Q: What does ωB97X-D3(BJ) give for gaseous SbMe3⁺ (doublet, cation of: trimethylantimony)?
A: The stockholder (Hirshfeld) charge on Sb is 0.68 e, the Hirshfeld partial charge on each Me ligand is 0.11 e, the Hirshfeld spin population ρ_spin(Sb) is 0.71 and the Hirshfeld spin density on each methyl ligand is 0.1.

Q: What does ωB97X-D3(BJ) give for gaseous SbO2Cl⁻ (doublet, anion of: chlorodioxoantimony)?
A: The stockholder (Hirshfeld) charge on Sb is 0.38 e, the Hirshfeld charge on each O atom is -0.52 e, the stockholder (Hirshfeld) charge on Cl is -0.35 e, the Hirshfeld spin population ρ_spin(Sb) is 0.31, the Hirshfeld atomic spin population of each O is 0.31 and the Hirshfeld spin population ρ_spin(Cl) is 0.07.

Task: estimate the ωB97X-D3(BJ) result for gaseous SbI2⁻ (triplet, anion of: antimony diiodide) (remark: a ground state's spin is unsure).
Answer: stockholder (Hirshfeld) charge on Sb -0.02 e, Hirshfeld charge on each I atom -0.49 e, Hirshfeld spin population ρ_spin(Sb) 1.75 and Hirshfeld atomic spin population of each I 0.13

Q: What does ωB97X-D3(BJ) give for gaseous SbH(NHMe)2⁻ (doublet, anion of: hydridobis(methylamido)antimony) (remark: the ion is at best metastable)?
A: The stockholder (Hirshfeld) charge on Sb is -0.06 e, the Hirshfeld (stockholder) charge of the terminal H directly attached to the central Sb is -0.09 e, the Hirshfeld charge on each methylamido ligand is -0.42 e, the Hirshfeld spin population ρ_spin(Sb) is 0.62, the integrated spin density on the monoatomic H ligand of the central Sb (Hirshfeld partitioning) is 0.01 and the Hirshfeld spin population on each methylamido ligand is 0.18.

Task: estimate the ωB97X-D3(BJ) result for gaseous Sb(SH)3 (name: tris(sulfanyl)antimony).
Answer: stockholder (Hirshfeld) charge on Sb 0.32 e, least positive Hirshfeld charge on one sulfanyl ligand -0.12 e and most positive Hirshfeld charge on one sulfanyl ligand -0.10 e

Q: What does ωB97X-D3(BJ) give for gaseous SbFBr2⁻ (doublet, anion of: dibromofluoroantimony)?
A: The stockholder (Hirshfeld) charge on Sb is 0.23 e, the stockholder (Hirshfeld) charge on F is -0.29 e, the Hirshfeld charge on each Br atom is -0.47 e, the Hirshfeld spin population ρ_spin(Sb) is 0.84, the Hirshfeld spin population ρ_spin(F) is 0.05 and the Hirshfeld atomic spin population of each Br is 0.06.

Q: What does ωB97X-D3(BJ) give for gaseous Sb(NMe2)⁻ (doublet, anion of: (dimethylamido)antimony)?
A: The stockholder (Hirshfeld) charge on Sb is -0.57 e, the sum of Hirshfeld atomic charges in the dimethylamido ligand is -0.43 e, the Hirshfeld spin population ρ_spin(Sb) is 0.86 and the Hirshfeld α − β electron population of the N(CH₃)₂ fragment is 0.14.

Q: What does ωB97X-D3(BJ) give for gaseous SbF5 (name: antimony pentafluoride)?
A: The stockholder (Hirshfeld) charge on Sb is 0.97 e, the least positive Hirshfeld partial charge among the fluorine atoms is -0.20 e and the highest Hirshfeld charge on any F atom is -0.18 e.

Task: estimate the ωB97X-D3(BJ) result for gaseous Sb(SH)3⁺ (doublet, cation of: tris(sulfanyl)antimony).
Answer: stockholder (Hirshfeld) charge on Sb 0.53 e, least positive Hirshfeld charge on one sulfanyl ligand 0.06 e, most positive Hirshfeld charge on one sulfanyl ligand 0.21 e, Hirshfeld spin population ρ_spin(Sb) 0.00, lowest Hirshfeld spin population on one sulfanyl ligand -0.01 and highest Hirshfeld spin population on one sulfanyl ligand 0.52

Q: What does ωB97X-D3(BJ) give for gaseous SbCl5 (name: antimony pentachloride)?
A: The stockholder (Hirshfeld) charge on Sb is 0.57 e, the least positive Hirshfeld partial charge among the chlorine atoms is -0.15 e and the highest Hirshfeld charge on any Cl atom is -0.09 e.

Q: What does ωB97X-D3(BJ) give for gaseous SbH2(NMe2)⁺ (doublet, cation of: (dimethylamido)dihydridoantimony)?
A: The stockholder (Hirshfeld) charge on Sb is 0.53 e, the charge from Hirshfeld population analysis on each terminal H bound to the central Sb is -0.01 e, the sum of Hirshfeld atomic charges in the dimethylamido ligand is 0.48 e, the Hirshfeld spin population ρ_spin(Sb) is 0.06, the Hirshfeld spin density on each terminal H of the central Sb atom is 0.02 and the Hirshfeld α − β electron population of the N(CH₃)₂ fragment is 0.90.

Q: What does ωB97X-D3(BJ) give for gaseous SbF4 (name: antimony tetrafluoride)?
A: The stockholder (Hirshfeld) charge on Sb is 0.85 e, the least positive Hirshfeld partial charge among the fluorine atoms is -0.22 e, the highest Hirshfeld charge on any F atom is -0.21 e, the Hirshfeld spin population ρ_spin(Sb) is 0.49, the lowest Hirshfeld spin population (N_α − N_β) on one F atom is 0.04 and the maximum Hirshfeld net spin (α − β) at any one fluorine centre is 0.21.

Task: estimate the ωB97X-D3(BJ) result for gaseous SbCl2(OMe)⁻ (doublet, anion of: dichloro(methoxo)antimony).
Answer: stockholder (Hirshfeld) charge on Sb 0.24 e, Hirshfeld charge on each Cl atom -0.47 e, total Hirshfeld charge of the OCH₃ ligand -0.31 e, Hirshfeld spin population ρ_spin(Sb) 0.81, Hirshfeld atomic spin population of each Cl 0.06 and Hirshfeld ρ_spin(OCH₃) 0.06

Task: estimate the ωB97X-D3(BJ) result for gaseous SbO(OH)2 (name: dihydroxooxoantimony).
Answer: stockholder (Hirshfeld) charge on Sb 0.62 e, Hirshfeld (stockholder) charge of the terminal O directly attached to the central Sb -0.25 e, Hirshfeld charge of the least positive hydroxo (OH) ligand -0.19 e, maximum Hirshfeld group charge q(OH) of an individual hydroxo ligand -0.18 e, Hirshfeld spin population ρ_spin(Sb) 0.06 and integrated spin density on the monoatomic O ligand of the central Sb (Hirshfeld partitioning) 0.90

Q: What does ωB97X-D3(BJ) give for gaseous SbHF2⁺ (doublet, rearranged, cation of: difluorohydridoantimony)?
A: The stockholder (Hirshfeld) charge on Sb is 0.91 e, the stockholder (Hirshfeld) charge on H is 0.31 e, the least positive Hirshfeld partial charge among the fluorine atoms is -0.18 e, the highest Hirshfeld charge on any F atom is -0.04 e, the Hirshfeld spin population ρ_spin(Sb) is 0.92 and the Hirshfeld spin population ρ_spin(H) is 0.00.

Task: estimate the ωB97X-D3(BJ) result for gaseous SbO(OH)⁻ (doublet, anion of: hydroxooxoantimony).
Answer: stockholder (Hirshfeld) charge on Sb -0.05 e, Hirshfeld (stockholder) charge of the terminal O directly attached to the central Sb -0.61 e, q_Hirshfeld(OH) -0.33 e, Hirshfeld spin population ρ_spin(Sb) 0.74, integrated spin density on the monoatomic O ligand of the central Sb (Hirshfeld partitioning) 0.21 and unpaired spin population on the hydroxyl ligand from Hirshfeld analysis 0.05

Task: estimate the ωB97X-D3(BJ) result for gaseous SbHF2 (name: difluorohydridoantimony).
Answer: stockholder (Hirshfeld) charge on Sb 0.58 e, stockholder (Hirshfeld) charge on H -0.06 e and Hirshfeld charge on each F atom -0.26 e

Task: estimate the ωB97X-D3(BJ) result for gaseous SbH2⁺ (singlet, cation of: antimony dihydride).
Answer: stockholder (Hirshfeld) charge on Sb 0.95 e and Hirshfeld charge on each H atom 0.02 e

Q: What does ωB97X-D3(BJ) give for gaseous Sb(SiH3)2⁻ (singlet, anion of: bis(silyl)antimony)?
A: The stockholder (Hirshfeld) charge on Sb is -0.46 e and the Hirshfeld charge on each silyl ligand is -0.27 e.

Q: What does ωB97X-D3(BJ) give for gaseous SbFCl2⁺ (doublet, cation of: dichlorofluoroantimony)?
A: The stockholder (Hirshfeld) charge on Sb is 0.91 e, the stockholder (Hirshfeld) charge on F is -0.14 e, the Hirshfeld charge on each Cl atom is 0.11 e, the Hirshfeld spin population ρ_spin(Sb) is 0.47, the Hirshfeld spin population ρ_spin(F) is 0.09 and the Hirshfeld atomic spin population of each Cl is 0.22.

Q: What does ωB97X-D3(BJ) give for gaseous SbCl2(NCO) (name: dichloro(isocyanato)antimony)?
A: The stockholder (Hirshfeld) charge on Sb is 0.58 e, the Hirshfeld charge on each Cl atom is -0.17 e and the Hirshfeld charge on the isocyanato ligand is -0.24 e.

Q: What does ωB97X-D3(BJ) give for gaseous Sb(OH)2⁺ (singlet, cation of: dihydroxoantimony)?
A: The stockholder (Hirshfeld) charge on Sb is 1.06 e, the Hirshfeld charge of the least positive hydroxo (OH) ligand is -0.04 e and the maximum Hirshfeld group charge q(OH) of an individual hydroxo ligand is -0.02 e.

Task: estimate the ωB97X-D3(BJ) result for gaseous SbCl2⁺ (singlet, cation of: antimony dichloride).
Answer: stockholder (Hirshfeld) charge on Sb 0.91 e and Hirshfeld charge on each Cl atom 0.04 e

Task: estimate the ωB97X-D3(BJ) result for gaseous SbCl⁻ (doublet, anion of: antimony monochloride).
Answer: stockholder (Hirshfeld) charge on Sb -0.60 e, stockholder (Hirshfeld) charge on Cl -0.40 e, Hirshfeld spin population ρ_spin(Sb) 0.94 and Hirshfeld spin population ρ_spin(Cl) 0.06

Q: What does ωB97X-D3(BJ) give for gaseous SbCl2(OMe)⁺ (doublet, cation of: dichloro(methoxo)antimony)?
A: The stockholder (Hirshfeld) charge on Sb is 0.74 e, the Hirshfeld charge on each Cl atom is -0.05 e, the total Hirshfeld charge of the OCH₃ ligand is 0.35 e, the Hirshfeld spin population ρ_spin(Sb) is 0.01, the Hirshfeld atomic spin population of each Cl is 0.01 and the Hirshfeld ρ_spin(OCH₃) is 0.98.

Task: estimate the ωB97X-D3(BJ) result for gaseous SbH2(SiMe3)⁺ (doublet, cation of: dihydrido(trimethylsilyl)antimony).
Answer: stockholder (Hirshfeld) charge on Sb 0.48 e, charge from Hirshfeld population analysis on each terminal H bound to the central Sb 0.02 e, Hirshfeld charge on the trimethylsilyl ligand 0.49 e, Hirshfeld spin population ρ_spin(Sb) 0.81, Hirshfeld spin density on each terminal H of the central Sb atom 0.02 and Hirshfeld spin population on the trimethylsilyl ligand 0.15

Task: estimate the ωB97X-D3(BJ) result for gaseous Sb(OH)2⁻ (singlet, anion of: dihydroxoantimony).
Answer: stockholder (Hirshfeld) charge on Sb -0.33 e and net charge of each hydroxo group from Hirshfeld population analysis -0.33 e

Task: estimate the ωB97X-D3(BJ) result for gaseous SbH2(SiMe3)⁻ (doublet, anion of: dihydrido(trimethylsilyl)antimony) (remark: the ion is at best metastable).
Answer: stockholder (Hirshfeld) charge on Sb -0.35 e, charge from Hirshfeld population analysis on each terminal H bound to the central Sb -0.16 e, Hirshfeld charge on the trimethylsilyl ligand -0.32 e, Hirshfeld spin population ρ_spin(Sb) 0.50, Hirshfeld spin density on each terminal H of the central Sb atom 0.19 and Hirshfeld spin population on the trimethylsilyl ligand 0.11

Q: What does ωB97X-D3(BJ) give for gaseous Sb(OMe) (name: methoxoantimony)?
A: The stockholder (Hirshfeld) charge on Sb is 0.21 e, the total Hirshfeld charge of the OCH₃ ligand is -0.21 e, the Hirshfeld spin population ρ_spin(Sb) is 1.82 and the Hirshfeld ρ_spin(OCH₃) is 0.18.

Q: What does ωB97X-D3(BJ) give for gaseous Sb(SiH3) (name: (silyl)antimony)?
A: The stockholder (Hirshfeld) charge on Sb is 0.04 e, the silyl group charge (Hirshfeld) is -0.04 e, the Hirshfeld spin population ρ_spin(Sb) is 1.83 and the sum of Hirshfeld atomic spin populations over the silyl ligand is 0.17.

Q: What does ωB97X-D3(BJ) give for gaseous SbH2(NCO)⁻ (doublet, anion of: dihydrido(isocyanato)antimony)?
A: The stockholder (Hirshfeld) charge on Sb is -0.08 e, the Hirshfeld charge on each H atom is -0.08 e, the Hirshfeld charge on the isocyanato ligand is -0.76 e, the Hirshfeld spin population ρ_spin(Sb) is 0.80, the Hirshfeld atomic spin population of each H is 0.02 and the Hirshfeld spin population on the isocyanato ligand is 0.16.

Task: estimate the ωB97X-D3(BJ) result for gaseous Sb(SH)⁺ (doublet, cation of: (sulfanyl)antimony).
Answer: stockholder (Hirshfeld) charge on Sb 0.77 e, Hirshfeld charge on the SH ligand 0.23 e, Hirshfeld spin population ρ_spin(Sb) 0.94 and Hirshfeld spin population on the sulfanyl ligand 0.06